We ran rev-vdW-DF2 on TiCpCl3 adsorbed on Al-terminated γ-TiAl(110) precovered with 7.3 CH3 per nm² (lateral cell area: 1.37 nm²) (remark: this method missed its lab check on clean surfaces; the surface itself rearranges; the layer rearranges into a lower form than its reference) and found that its adsorption energy (negative if bound) is -0.93 eV and its change in adsorption energy from the clean surface (positive if weaker) is 0.00 eV.

When MeOH adsorbed on a free monolayer of MoSe2 (coverage 0.66 per nm², intact) is calculated with ωB97M-V//r2SCAN+rVV10 (remark: not checked against measurements), the adsorption energy (negative if bound) is -0.26 eV.

We ran rev-vdW-DF2//r2SCAN+rVV10 on RuO4 on a GaN(0001) slab with OH on three out of four top Ga atoms and H2O on the others (intact molecule, surface coverage 0.95 nm^-2) (remark: not checked against measurements; the slab has an unscreened polarization field; the surface is metastable, as it has a lower form) and found that its adsorption energy (negative if bound) is -0.31 eV.

When IrCl3 adsorbed on Ir(111) precovered with 9.7 O per nm² (1.03 nm² cell) is calculated with optB88-vdW//rev-vdW-DF2 (remark: the same calculation in rev-vdW-DF2 missed its lab check on clean surfaces; the layer rearranges into a higher form than its reference, and a lower one may exist; the search may have missed a lower arrangement of the layer), the adsorption energy (negative if bound) is -2.64 eV.

We ran RPBE-D3//r2SCAN+rVV10 on RuCp2 adsorbed on GaAs(100)-(2×2), ending in As-S pairs (intact molecule, surface coverage 0.78 nm^-2) (remark: not checked against measurements) and found that its adsorption energy (negative if bound) is -0.64 eV.

We ran ωB97M-V//r2SCAN+rVV10 on CF2 on hydroxyl-covered α-Al2O3 (0001) with μ1-OH and bridging OH densities of 5.1 and 5.1 nm⁻², respectively (intact molecule, surface coverage 0.73 nm^-2) (remark: not checked against measurements; at best metastable, as a reacted form is lower in r2SCAN+rVV10; a bond of the surface opens) and found that its adsorption energy (negative if bound) is -0.95 eV.

We ran rev-vdW-DF2//r2SCAN+rVV10 on SiH2(NHtBu)2 adsorbed on hydroxylated wurtzite ZnO(0001), with 5.6 bridging OH per nm² (intact molecule, surface coverage 0.69 nm^-2) (remark: not checked against measurements; the slab has an unscreened polarization field; a bond of the surface opens) and found that its adsorption energy (negative if bound) is -1.85 eV.

When N2H4* on Rh(211) at an acac precoverage of 1.7 nm⁻² (1.78 nm² cell, acac: acetylacetonate) is calculated with r2SCAN+rVV10//rev-vdW-DF2 (remark: the same calculation in rev-vdW-DF2 missed its lab check on clean surfaces; the slab's lower magnetic state isn't used), the adsorption energy (negative if bound) is -2.06 eV.

We ran RPBE//rev-vdW-DF2 on AlCl adsorbate on Al/Cu-terminated η2-CuAl(001) slab (axes b < c < a) (remark: the same calculation in rev-vdW-DF2 missed its lab check) and found that its adsorption energy (negative if bound) is -1.42 eV and its formation energy (against Al(s), HCl(g) and H2(g)) is -1.08 eV.

When RuF5(ads) on CH3-precovered Ru(0001) with a CH3 areal density of 5.9 × 10^14 cm⁻² (lateral cell area: 1.02 nm²) is calculated with optB88-vdW//rev-vdW-DF2 (remark: the same calculation in rev-vdW-DF2 missed its lab check on clean surfaces), the adsorption energy (negative if bound) is -4.65 eV and the change in adsorption energy from the clean surface (positive if weaker) is -0.14 eV.

When atomic N adsorbed on 4H-SiC(000-1), with one H on each top C atom (adsorbate loading of 1.02 per nm²) is calculated with RPBE-D3//r2SCAN+rVV10 (remark: not checked against measurements; a bond of the surface opens), the adsorption energy (negative if bound) is -2.08 eV and the adsorption energy (against half a free N2 molecule) is 2.98 eV.

We ran RPBE//rev-vdW-DF2 on SiH2I2 adsorbed on Si-terminated MnP-type RhSi(011) (axes b < a < c) precovered with 4.4 PF3 per nm² (1.58 nm² cell) (remark: the same calculation in rev-vdW-DF2 missed its lab check on clean surfaces) and found that its adsorption energy (negative if bound) is 0.23 eV.

When F2 on the fluorinated rutile SnO2(110) surface carrying 4.7 terminal and 4.7 bridging F atoms per nm² (intact molecule, surface coverage 0.78 nm^-2) is calculated with rev-vdW-DF2//r2SCAN+rVV10 (remark: not checked against measurements; depends on the slab's thickness), the adsorption energy (negative if bound) is -0.11 eV.

When SiH2(NEt2)2 adsorbed on bare InP(110) (intact molecule, surface coverage 0.51 nm^-2) is calculated with HSE06-D3//r2SCAN+rVV10 (remark: the same calculation in r2SCAN+rVV10 missed its lab check), the adsorption energy (negative if bound) is -1.43 eV.

When C2H4/α-cristobalite SiO2(101) with 4.9 F nm⁻² (intact molecule, surface coverage 0.61 nm^-2) is calculated with rev-vdW-DF2//r2SCAN+rVV10 (remark: not checked against measurements), the adsorption energy (negative if bound) is -0.21 eV.

When Sc(MeCp)3 adsorbed on Al/Sc-terminated Al3Sc(111) precovered with 3.4 C2H5 per nm² (lateral cell area: 2.03 nm²) is calculated with r2SCAN+rVV10//rev-vdW-DF2 (remark: the same calculation in rev-vdW-DF2 missed its lab check on clean surfaces; the surface itself rearranges; the layer rearranges into a higher form than its reference, and a lower one may exist), the adsorption energy (negative if bound) is -0.67 eV and the change in adsorption energy from the clean surface (positive if weaker) is 0.97 eV.